Task: estimate the LDA on r²SCAN+rVV10 geometries result for a slab model of the orthorhombic Pca21 Hf0.5Zr0.5O2 (111) surface (free-standing, 5 cation layers) (P along c, Hf and Zr ordered on alternate planes, Cl substituted for 1 O per 45 Å² on each face, 2 Cl per O removed) (remark: not checked against measurements; it may have no barrier to the lower form; only metastable).
Answer: vacuum level at the polarization's positive face minus that at its negative face -2.00 eV